Calculated properties

formula & functional & result \\
\hline
film of cubic BaSnO$_3$(100) on monoclinic Li$_3$TaO$_4$(001) & r²SCAN+rVV10 with HSE06 band edges & VBO (BaSnO$_3$ − Li$_3$TaO$_4$) 0.377 eV; CBO (BaSnO$_3$ − Li$_3$TaO$_4$) -3.20 eV \\
film of hexagonal AlN(10$\bar{1}$0) on orthorhombic ScAlN$_2$(100) [wurtzite (11-20)] & r²SCAN+rVV10 with HSE06 band edges & VBO (AlN − ScAlN$_2$) -2.15 eV; CBO (AlN − ScAlN$_2$) -0.715 eV \\
film of orthorhombic CaPtO$_3$(011) on tetragonal CuAlTe$_2$(001) & r²SCAN+rVV10 with HSE06 band edges & VBO (CaPtO$_3$ − CuAlTe$_2$) -1.57 eV; CBO (CaPtO$_3$ − CuAlTe$_2$) -0.577 eV \\
P41212 SiO2(001) on Pca21 ZrO2(110), fit 2 & r²SCAN+rVV10 with HSE06 band edges & VBO (SiO$_2$ − ZrO$_2$) 0.0736 eV; CBO (SiO$_2$ − ZrO$_2$) 2.13 eV \\